Computed values

| compound | space group | system | theory | remark | result |
|---|---|---|---|---|---|
| P + Hf system (two neutral atoms in free space) | - | zero of energy at infinitely separated atoms, lowest electronic state obtained | scalar-relativistic LDA | not checked against measurements; lacks spin-orbit coupling, which matters here | interatomic potential energy U(r) at r = 1.5 Å 9.423 eV; interatomic potential energy U(r) at r = 1.6 Å 4.044 eV; interatomic potential energy U(r) at r = 1.8 Å -2.326 eV; interatomic potential energy U(r) at r = 2 Å -4.838 eV |
| WF₆ on the bare AlN(10-10) surface | - | coverage 1.08 per nm², reacted: split into WF4 (on Al and N) and 2 × F (on Al), 2 W-F bonds opened | HSE06-D3//r2SCAN+rVV10 | not checked against measurements; other products may be lower | reactive adsorption energy from the gas (negative if exothermic) -7.06 eV |
| model native oxide of Cu: Cu₂O(100), bridging OH coverage 5.6 per nm² | - | bis(acetylacetonato)dicarbonylruthenium adsorbed, simulation cell cross-section 1.43 nm² | r2SCAN+rVV10 | not checked against measurements | E_ads of the molecule (negative = bound) -1.13 eV |
| bare (111)-oriented rhodium surface | - | Si atom (bonded to 4 O) of intact adsorbed Si(OEt)4, 1.01 nm⁻² coverage | r2SCAN ΔSCF on r2SCAN+rVV10 geometries | its lab check passed, but had no case like this; the hole is probably overscreened in this small cell | binding energy of the Si 2p3/2 photoemission line (zero at the Fermi level, calibrated using one measured line) 103.26 eV |
| amorphous InGaZnO4 | - | O atom (bonded to 2 In, 1 Ga and 1 Zn at 1.89 to 2.37 Å), defect-free, quenched sample 7 | HSE06 on r2SCAN geometries | such values missed their lab check; a learned potential made the glass | oxygen-17 quadrupolar coupling C_Q -2.68 MHz |
| gas-phase dissociative ionization e⁻ + InH3(NMe3) → InH3⁺ (as loosely held pieces) + NMe3 + 2 e⁻ | - | - | r2SCAN-D4//ωB97X-D3(BJ) | not checked against measurements | 0 K thermochemical threshold energy 10.43 eV |
| gaseous SnF(OH)3 | - | name: fluorotrihydroxotin | B2GP-PLYP-D3(BJ)//ωB97X-D3(BJ) | not checked against measurements | vertical ionisation energy (VIE) 12.25 eV; adiabatic ionization potential 11.15 eV; vertical electron affinity 0.52 eV; EA_ad 1.36 eV; E(neutral) − E(anion) at the anion's equilibrium geometry 3.07 eV |
| CoSi | P2₁3 | freestanding (100) thin film (t = 0.22 nm), 4 atomic layers thick, both Co/Si surface layers 0.87 Å above the subsurface Co/Si layer as cut | r2SCAN | not checked against measurements; the relaxation wasn't fully converged; magnetic here, unlike the bulk, perhaps spuriously | energy ΔE above the bulk crystalline phase (T = 0 K) 1.166 eV/atom; excess energy per unit nominal surface area at 0 K 1.95 J/m^2 |
| a regular C-C bond near the interface of SiO2 on the polar faces of 4H-SiC (model 4) | - | 1.1 Å into the 4H-SiC from interface 1, the Si face, (0001), of 4H-SiC against SiO2, total charge 0, reaction: C-C + HCl → C-Cl + H-C | r2SCAN + transition-state theory with a kT/h prefactor | one path at one site in one model; not checked against measurements | log10 of the forward rate constant (s⁻¹) from the ZPE-corrected barrier at 125 °C -43.9; log10 of the forward rate constant (s⁻¹) from the ZPE-corrected barrier at 400 °C -20.4 |
| the reaction Ti(N(CH3)2)3(Cp)* → Ti(cyclo[CCHCHCHCH])(N(CH3)2)3* + H* on Si-terminated C54-TiSi2(111) | - | - | harmonic transition-state theory on RPBE//rev-vdW-DF2 | the surface itself rearranges; no saddle, as the path falls straight to the products; the reactant is unbound in this method, so this means little | 200 °C forward rate constant, log10(k/s⁻¹) -1.0; 300 °C forward rate constant, log10(k/s⁻¹) 1.2; 400 °C forward rate constant, log10(k/s⁻¹) 2.8 |
| pristine NiAl (110) facet | - | surface Ni atom (bonded to 6 Al and 3 Ni, and to Cl of the adsorbate; 0.2 Å below the adsorbate-free surface's top heavy atom) beside reacted SOCl2 (split into OS (on Al and Ni) and 2 × Cl (on Al and Ni)), 1.08 nm⁻² coverage | r2SCAN ΔSCF on r2SCAN+rVV10 geometries | its lab check passed, but had no case like this; other products may be lower | binding energy of the Ni 2p3/2 photoemission line (zero at the Fermi level, calibrated using one measured line) 852.46 eV; ΔBE(Ni 2p3/2) vs. the substrate peak -0.41 eV; Ni 2p3/2 XPS shift due to initial-state effects, measured from the substrate's own peak -0.36 eV; core-hole screening contribution to the Ni 2p3/2 BE shift relative to the substrate signal -0.05 eV |
| β-Si3N4 | P63/m | B on Si's site next to P on Si's site, charge 0, atom: B with 4 N at 1.56 to 1.77 Å, part of the defect | r2SCAN ΔSCF | such values missed their lab check, which had only other elements | B 1s XPS chemical shift vs. B on the Si site (q = -1) 0.78 eV; initial-state contribution to the B 1s core-level shift relative to substitutional B on the Si site in charge state -1 0.81 eV; core-hole screening contribution to the B 1s binding-energy shift with respect to substitutional B_Si with charge -1 -0.03 eV |
| Si(110) surface with each topmost Si atom bonded to one H atom | - | etch step (*Si)(*SiH)2SiBr + HF(g) → (*Si)(*SiH)SiBrF + *SiH2 (HF breaking the Si-Si chain bond), supercell cross-section 1.25 nm² | r2SCAN+rVV10 | not checked against measurements | E_ads of the reactant (negative if bound) -0.24 eV; energy of the product state with respect to the non-interacting reactants 0.32 eV; product energy relative to the separated reactants at the best site found 0.25 eV |
| bare Mo(110) | - | Mo atom (in Cl3Mo; bonded to 3 Cl, and to 3 Mo of the surface) of the adsorbed product of the step MoCl4* → MoCl3* + Cl* (earlier: MoCl5 dissociates at its bond to Cl), coverage 0.89 per nm² | r2SCAN+rVV10 | the product may have lower forms | length of the shortest molybdenum–chlorine bond 2.46 Å; maximum Mo–Cl bond length 2.58 Å; shortest bond length Mo-Mo (to the surface) 2.40 Å; longest bond length Mo-Mo (to the surface) 2.72 Å; vertical distance above the highest heavy atom of the adsorbate-free surface 1.9 Å |
| 4H-SiC | P63mc | As on Si's site next to a vacancy of C, 4H polytype, charge 0, spin 1/2, on the hexagonal site of Si and the quasi-cubic site of C, about Cs symmetry, nucleus: Si with 4 C at 1.88 to 1.89 Å, 3.05 Å from the atom with the most spin | DD-PBE0 on HSE06 geometries | the isotropic part lacks core polarization | ²⁹Si isotropic hyperfine coupling constant -26.2 MHz; A_dip(²⁹Si) (A∥ = A_iso + 2A_dip) -2.89 MHz |
| yttrium–scandium co-doped tetragonal HfO₂ (P42/nmc), on 6.25% and 6.25% of cation sites respectively, with 3.12% of O sites vacant as compensation | - | no applied stress, one SQS realization with cell contents Hf₂₈Y₂Sc₂O₆₂ | PBEsol | not checked against measurements; the tetragonal cell is distorted, and is tetragonal only on average | shortest cell edge in the pseudocubic setting 5.087 Å; second-longest pseudocubic lattice parameter 5.091 Å; longest pseudocubic lattice parameter 5.116 Å |
| InP (space group F-43m) doped with 6.1×10²⁰ cm⁻³ Cd occupying 3.12% of the In sublattice | - | neutral dopants in a periodic supercell, lattice constants fixed at the undoped r2SCAN+rVV10 values, without SOC | r2SCAN | not checked against measurements | folding-corrected band slope dE/dk at the Fermi surface relative to the undoped band's 0.99; fraction of spectral weight remaining in the unfolded band at the Fermi surface (FS) 93 %; relative Cd weight in the band's Fermi-surface states 2.7 %; site-projected band weight at the Fermi surface (replaced atom, before doping) 0.8 % |
| surface step CH₃NCCH₂(ads) → CH₃N(ads) + CH₂C(ads) on CsCl-structured RuSi(110) with mixed Ru/Si termination | - | - | r2SCAN+rVV10//rev-vdW-DF2 | not checked against measurements | ΔEr (each adsorbed species calculated separately) -0.51 eV |
| reaction of Si(NHSiH₃)₂(OH)-NHSiH₃ (Si3N4 cluster model) with two HF in water to break the Si–N bond | - | 3 additional explicit water molecules, 1 M preassociated etchant, associative pathway | ωB97M-V/C-PCM//B3LYP-D4 | this method missed its lab check; the change with temperature is unreliable; ωB97M-V's Si-N barriers are far below those from measured etch rates | log10 of the reaction rate per bond in 1/s from the Eyring equation at 80 °C with the preassociated etchant complex at 1 M 5.1 |
| N in place of O at the 180° domain wall on (100) in tetragonal PbTiO3 | - | with a and b clamped to SrTiO3, charge -1, defect at (0.5, 0.5, 0) of the non-polar parent's cell, one defect per 65 Å² of wall, wall moving held flat | PBEsol on r2SCAN+rVV10 geometries | not checked against measurements | domain-wall motion barrier without the defect, for the same wall area 0.317 eV |
| clean (111)-oriented platinum surface | - | one impact of a neutral 6.8 eV Xe atom, projectile launched 30° from the normal, aimed to miss one top-layer platinum atom by 0.83 Å and another by 1.94 Å, 0 K substrate, taken when the projectile feels the strongest force | r2SCAN+rVV10 on r2SCAN geometries | not checked against measurements; one trajectory, not a mean | potential energy V (zero for the slab at rest with the projectile far away) 3.69 eV |
| gas-phase reaction SiH3OCH(CH2N(CH3)2)(CH3) → SiHOCH(CH2N(CH3)2)(CH3) + H2 | - | - | ωB97M-V//PBE0-D3(BJ) in PySCF | not checked against measurements | heat of reaction, ΔH, at 298 K 115.9 kJ/mol |
| gas-phase dissociative electron attachment e⁻ + TiMeF3 → TiF3⁻ + CH3 | - | - | B2GP-PLYP-D3(BJ)//ωB97X-D3(BJ) | not checked against measurements | 0 K thermochemical threshold energy 1.51 eV |
| tetragonal (P42/nmc) ZrO2 with Mg on 3.12% of the cation sites and compensating vacancies on 1.56% of the O sites | - | clamped to the polar phase's (001) plane at -1% biaxial strain, in its own lowest orientation, one quasi-random Zr31MgO63 cell | PBEsol | not checked against measurements | shortest cell edge in the pseudocubic setting 4.998 Å; second-longest pseudocubic lattice parameter 5.082 Å; longest pseudocubic lattice parameter 5.195 Å |
| decomposition of surface-bound SiHCl to surface-bound SiCl and hydrogen adatom on Ni(111) | - | - | RPBE//rev-vdW-DF2 | the saddle is mainly another motion than the bond's breaking; the top lies below the separated reactants or products | reaction barrier measured from the adsorbed reactant -0.06 eV |
| an O vacancy in amorphous In-Zn oxide (In:Zn = 5:1) | - | 174-atom sample no. 5 | HSE06 (relaxed in HSE06) + transition-state theory with r2SCAN prefactors | a learned potential made the glass; not checked against measurements; corrected for the glass's own relaxation | activation energy Ea for diffusion of the defect with charge +2 between 100 and 400 °C 0.96 eV; log10 of the Arrhenius prefactor of the diffusivity in cm²/s for charge +2 between 100 and 400 °C -2.1 |
| amorphous Si₂N₂O functionalized with NH₂ at 1.7/nm², OH at 3.4/nm² and NH at 3.4/nm² | - | SiH4 adsorbed, in-plane cell area 1.18 nm², pressure of the gas 10 Pa | transition-state theory on rev-vdW-DF2//r2SCAN+rVV10 | not checked against measurements; one patch of a glass that a learned potential made; the slab has a lower form | log10 of the fractional coverage of physisorbed or chemisorbed intact molecules in equilibrium with the gas at 250 °C, not counting reactions -8.4 |
| parallel bilayer of H-WTe2 on H-MoTe2 sliding from AbA BcB to AbA CaC stacking | - | stacking listed bottom to top, anions in uppercase, layers strained to a common in-plane lattice constant | rev-vdW-DF2 | not checked against measurements; sensitive to the choice of valence shells | interlayer binding energy for AbA CaC stacking 22.64 meV/Å²; barrier to interlayer sliding (initial stacking AbA CaC) 23.23 meV per unit cell; interlayer slip barrier per unit area from the AbA CaC-stacked structure 2.157 meV/Å²; sliding barrier (out of AbA BcB stacking) 20.74 meV per unit cell; peak shear stress between the layers on leaving the AbA CaC registry 530 MPa |
| Kr + Ba system (two neutral atoms in free space) | - | zero of energy at infinitely separated atoms, lowest electronic state obtained | scalar-relativistic ωB97M-V | not checked against measurements | interatomic potential energy U(r) at r = 0.8 Å 602.4 eV; interatomic potential energy U(r) at r = 0.9 Å 388.0 eV; interatomic potential energy U(r) at r = 1 Å 262.6 eV; interatomic potential energy U(r) at r = 1.1 Å 183.5 eV; interatomic potential energy U(r) at r = 1.2 Å 130.7 eV; interatomic potential energy U(r) at r = 1.3 Å 93.44 eV |
| wurtzite Al₀.₆₇Sc₀.₃₃N co-doped with Zn on 2.08% of cation sites and O on 2.08% of anion sites | - | no applied stress, one SQS realization with cell contents Al₃₁Sc₁₆ZnN₄₇O | PBEsol | the same calculation in r2SCAN+rVV10 missed its lab check | high-frequency dielectric constant perpendicular to the c axis 5.40; ε∞ (E ∥ c) 5.77 |
| unsupported (100) nanosheet comprising 6 cationic layers of m-HfO₂ (P21/c) | - | under -1.5% biaxial strain, clean surfaces | HSE06 on r2SCAN+rVV10 geometries | not checked against measurements | surface energy per unit area (mean of both faces, relative to the equally strained crystal) 1.87 J/m^2; ΔE vs. unstrained bulk m-phase (P21/c) 537.4 meV per cation; energy of the equally strained parent crystal relative to the unstrained bulk monoclinic (P21/c) phase 23.9 meV per cation; vacuum-level difference ΔE_vac between the two sides (absolute value) 0.00 eV |
| BaAg2 | P6/mmm | r2SCAN structure | PBEsol + Boltzmann transport with a constant relaxation time | the same calculation in r2SCAN missed its lab check on Hall coefficients for a constant mean free path | initial slope dρ_H/dB of the ordinary Hall resistivity for B ∥ a at 295 K (negative if electron-like) -4.31 ×10⁻¹⁰ m³/C; ordinary Hall resistivity per unit field ρH/B at 295 K for weak B along c (negative for electron-like conduction) -5.42 ×10⁻¹⁰ m³/C; orientationally averaged weak-field ordinary Hall coefficient at 295 K -4.68 ×10⁻¹⁰ m³/C |